Formula & Space group & Case & Functional & Remark & Energy relative to the unstrained structure [meV per atom] & Uniaxial stress (+ tensile, − compressive) [GPa] \\
\hline
Ti$_8$CN$_3$ & P2/m & uniaxial strain ε = +4.5% along [010] & GFN1-xTB (tight binding) & doubtful: it relaxed to a cell whose proportions differ from the given one's by over 8% & 15.94 & 8.480 \\